First-principles data

CoFeHf6 [Amm2, No. 38] | r2SCAN | net moment 0.00 μB per atom